Calculated properties

Task: estimate the r2SCAN result for BaBi3 (Pm-3m).
Answer: net magnetic moment 0.00 μB per atom

Task: estimate the r2SCAN+rVV10 result for RhBi3 intermetallic (Pnma, no. 62).
Answer: net magnetic moment 0.00 μB per atom

Task: estimate the PBEsol result for ZrTi4N6 (zirconium titanium nitride) (Cmcm, no. 63).
Answer: net magnetic moment 0.00 μB per atom

Task: estimate the r2SCAN+rVV10 result for CsAgZrTe3 (cesium silver zirconium telluride) (Cmcm, no. 63).
Answer: net magnetic moment 0.00 μB per atom